Within r2SCAN meta-GGA, Ti2Ga3Al3 (space group Pmmm, #47) is found to have a wavelength (dip in reflectance) of 650 nm and a reflectance (dip in reflectance) of 44 %.
Within r2SCAN meta-GGA, TiTa (space group P4/nmm, #129) is found to have a wavelength (dip in reflectance) of 520 nm and a reflectance (dip in reflectance) of 42 %.
SrZnGe (space group P63/mmc) was studied in r2SCAN meta-GGA, where its wavelength (dip in reflectance) equals 410 nm and its reflectance (dip in reflectance) equals 34 %.
Within r2SCAN meta-GGA, Pd2AgAl3 (space group P4/mmm, #123) is found to have a wavelength (dip in reflectance) of 690 nm and a reflectance (dip in reflectance) of 43 %.
Ba2YRhO6 (space group Fm-3m, #225) was studied in r2SCAN meta-GGA, where its wavelength (dip in reflectance) equals 520 nm and its reflectance (dip in reflectance) equals 8 %.
HfPdZn2 (space group F-43m, #216) was studied in r2SCAN meta-GGA, where its wavelength (dip in reflectance) equals 420 nm and its reflectance (dip in reflectance) equals 37 %.
Within r2SCAN meta-GGA, Ni2TaIn (space group P4/mmm) is found to have a wavelength (dip in reflectance) of 660 nm and a reflectance (dip in reflectance) of 42 %.
Ti3Rh3Ge2Si (space group P-62m) was studied in r2SCAN meta-GGA, where its wavelength (dip in reflectance) equals 570 nm and its reflectance (dip in reflectance) equals 50 %.
Within r2SCAN meta-GGA, MgZrRh2 (space group P4/mmm, #123) is found to have a wavelength (dip in reflectance) of 410 nm and a reflectance (dip in reflectance) of 39 %.
ThCr2Si2 (space group I4/mmm) was studied in r2SCAN meta-GGA, where its wavelength (dip in reflectance) equals 500 nm and its reflectance (dip in reflectance) equals 48 %.
Zn6Sb (space group P4/mmm) was studied in r2SCAN meta-GGA, where its wavelength (dip in reflectance) equals 460 nm and its reflectance (dip in reflectance) equals 65 %.
Within r²SCAN+rVV10, BaCaRh2Ge2 (space group P4mm, #99) is found to have a wavelength (dip in reflectance) of 470 nm and a reflectance (dip in reflectance) of 33 %.